DFT results

Within r²SCAN shifted to the HSE06 gap, TbDyAg2S4 (Cmm2) is found to have an a-axis refractive index at 589 nm of 2.81, a refractive index along the b axis at 589 nm of 2.81 and a n (E ∥ c, λ = 589 nm) of 2.73.
Ta2FePd (P4/mmm) was studied in r2SCAN, where its ΔEf equals -0.1 eV per atom.
Within r²SCAN shifted to the HSE06 gap, Na2PdIrF8 (P-1, triclinic) is found to have a refractive index for 589 nm light polarised at an angle of 40° to the a-axis of 1.58, a refractive index at 589 nm in a direction 44° from the b axis of 1.69 and a refractive index at 589 nm approximately along c* of 1.81.
Zn2CrF6 (P21/c) was studied in r²SCAN+U, where its zinc electric field gradient (Vzz) equals -2.87 ×10²¹ V/m², its Zn quadrupolar asymmetry parameter ηQ equals 0.63, its magnitude of the Zn quadrupole coupling constant equals 8.47 MHz, its highest NQR transition frequency for Zn equals 2.38 MHz, its chromium electric field gradient (Vzz) equals -6.98 ×10²¹ V/m² and its Cr quadrupolar asymmetry parameter ηQ equals 0.48.
Within r²SCAN shifted to the HSE06 gap + SOC, YAtBr2 (C2/m, monoclinic) is found to have a refractive index (589 nm, 38° from c) of 2.00, a refractive index for 589 nm light polarised at an angle of 51° to the a-axis of 2.13 and a refractive index along the b axis at 589 nm of 2.16.
BiAlV2O8 (P-3m1, trigonal) was studied in r²SCAN shifted to the HSE06 gap, where its long-wavelength index of refraction equals 2.12, its ε∞ equals 4.47, its real refractive index (589 nm) equals 2.19, its Δn(λ → ∞) equals 0.067, its birefringence (λ = 589 nm) equals 0.051 and its V-number equals 21.
MgCd2O3 (Cc, monoclinic) was studied in r2SCAN, where its Pugh's ratio B/G equals 4.37, its longitudinal speed of sound equals 5.09 km/s, its transverse sound velocity equals 2.13 km/s, its average elastic wave velocity vm equals 2.41 km/s, its Debye temperature θD equals 294 K and its lower limit of lattice thermal conductivity equals 0.87 W/m·K.
Within r²SCAN+U, MnSe2O5 (C2/c, monoclinic) is found to have an average QTAIM charge of Mn of 1.62 e, an average QTAIM charge of Se of 2.08 e and an average QTAIM charge of O of -1.16 e.
Within r²SCAN+rVV10, RbPbPS4 (P212121, orthorhombic) is found to have a C44 of 12.9 GPa, a C55 of 0.9 GPa and a C66 of 10.2 GPa.
La6Rh2N (P21/c, monoclinic) was studied in r2SCAN, where its number of interstitial electrons per formula unit equals 0.17.
Within r²SCAN+rVV10, RbYHgTe3 (Cmcm, orthorhombic) is found to have an effective mass of electrons of 0.30 m0.
AcCu2GeSi (I4mm) was studied in r2SCAN, where its actinium electric field gradient (Vzz) equals 4.94 ×10²¹ V/m², its Ac quadrupolar asymmetry parameter ηQ equals 0.00, its copper electric field gradient (Vzz) equals -1.10 ×10²¹ V/m², its Cu quadrupolar asymmetry parameter ηQ equals 0.24, its magnitude of the Cu quadrupole coupling constant equals 5.85 MHz and its highest NQR transition frequency for Cu equals 2.95 MHz.
Within r2SCAN, Ti5TaSn2 (I4/mmm, tetragonal) is found to have a C11 of 213 GPa, a C12 of 72.4 GPa, a C13 of 92.2 GPa, a C33 of 210 GPa, a C44 of 74.3 GPa and a C66 of 5.4 GPa.
Ag5Ga4 (I4/mmm, tetragonal) was studied in r2SCAN, where its Ag–Ag nearest-neighbor distance equals 2.82 angstrom and its minimum silver–gallium bond distance d_min equals 2.82 angstrom.
Within HSE06, SrRu2O8 (R-3, rhombohedral) is found to have a calculated band gap of 1.4 eV.
Ca3Cu2Al4 (C2/m, monoclinic) was studied in r2SCAN, where its C11 equals 70.4 GPa, its C12 equals 37.9 GPa, its C13 equals 32.5 GPa, its C22 equals 124 GPa, its C23 equals 37.0 GPa and its C33 equals 85.9 GPa.
AgInSiSe4 (I-4) was studied in r²SCAN+rVV10, where its E_hull equals 12 meV per atom, its cohesive energy equals 3.57 eV per atom and its volumetric mass density equals 5.01 g/cm^3.
Within r2SCAN, LaMgAg (P-62m) is found to have a N(EF) of 1.04 per eV per atom.
Within r2SCAN, YMg3Ni8 (R3m, rhombohedral) is found to have an unscreened Drude plasma energy of 3.43 eV, a lowest principal unscreened plasma frequency of 3.16 eV, a ħω of the lowest plasmon of 10.59 eV, a plasmonic figure of merit −ε′/ε″ at 633 nm of 0.50, a percentage of solar radiation absorbed by an opaque slab of 35 % and a daylight transmittance of a 10 nm film of 29 %.
CaCF (C2/m, monoclinic) was studied in r2SCAN, where its electron effective mass mn* (density of states) equals 1.9 m0, its Nc at 300 K equals 6.3e+19 cm⁻³, its ΔE to next CB equals 2.08 eV, its effective mass of holes equals 13 m0, its density-of-states mass md* for holes equals 15 m0 and its Nv at 300 K equals 1.4e+21 cm⁻³.
TlCaMnCl6 (P-3) was studied in r²SCAN+U+rVV10, where its average atomic basin volume of thallium from Bader analysis equals 25.5 Å^3, its average atomic basin volume of calcium from Bader analysis equals 13.3 Å^3, its average atomic basin volume of manganese from Bader analysis equals 11.4 Å^3 and its average atomic basin volume of chlorine from Bader analysis equals 31.9 Å^3.
Within r2SCAN, Sr4Zn3 (R-3m, rhombohedral) is found to have a calculated band gap of 0.0 eV.
Nb5Ni (Cmmm, orthorhombic) was studied in r2SCAN, where its nickel electric field gradient (Vzz) equals -2.17 ×10²¹ V/m², its Ni quadrupolar asymmetry parameter ηQ equals 0.18, its magnitude of the Ni quadrupole coupling constant equals 8.52 MHz and its highest NQR transition frequency for Ni equals 4.28 MHz.
Within r²SCAN+rVV10, Tl2HgNpI6 (R3, rhombohedral) is found to have a magnetic moment per atom of 0.3 μ_B/atom.